formula	system	functional	remark	result
freestanding (011)-oriented Hf0.5Zr0.5O2 thin film 12 cation layers thick, cut from the ferroelectric orthorhombic Pca2_1 phase	(1×2) slab polarized along c, alternating planes of hafnium and zirconium, 1 O²⁻ per 75 Å² cell taken from the negative face and placed on the positive face	r2SCAN+rVV10	not checked against measurements; the bare film is only metastable	ΔE per added surface charge pair vs. the bare slab (ΔE < 0 is favorable) -3.611 eV; ionization energy shift with respect to the bare film (referenced to the bulk band edge, average of both faces) -0.12 eV
a free-standing (011) film of 6 cation layers cut from polar orthorhombic (Pca21) ZrO2	polar axis c, with 1 × (F⁻ added on the positive face and O replaced by F on the negative face) per 38 Å² cell	one-shot HSE06 on r2SCAN+rVV10 orbitals and geometries	not checked against measurements; the bare film is only metastable	surface charge-pair formation energy E_f with respect to the clean film (per pair, HF in, H2O out, favorable if negative) -3.898 eV; ionization energy shift with respect to the bare film (referenced to the bulk band edge, average of both faces) 1.05 eV
freestanding (101)-oriented HfO2 thin film 8 cation layers thick, cut from the ferroelectric orthorhombic Pca2_1 phase	2 adsorbed H2O per face in a 36 Å² cell, negative face given 1 H⁺ taken from the positive face, polar direction c	one-shot HSE06 on r2SCAN+rVV10 orbitals and geometries	not checked against measurements; the bare film is only metastable	H2O adsorption energy per cell relative to the bare film (negative = favorable) -7.736 eV